## Si4GeC3 (space group P-43m, #215)
PET-OMat-S (machine-learned potential) results
volume per atom: 12.9 A^3/atom

## Li6Cl5Br (space group P2/m, #10), neutral Cl vacancy defect (site 2 of 3), periodic cell with 24 atoms
MS2 results
net magnetic moment of the simulation cell (spin only): 1 μB
maximum local spin moment: 0.016 μB

## InGa2Al3N6 (space group P3m1), neutral Ga-on-Al antisite (site 3 of 3), 36-atom cell, from the pure elements
DFT (PBEsol) results
E_form: 1.75 eV

## lithium zinc phosphide (LiZnP), (110) surface slab, ≈8 Å thick, Li → Ag substitution at the outermost Li sites
HSE06@PBE results
theoretical lowest direct band-gap energy E_dir: 1.178 eV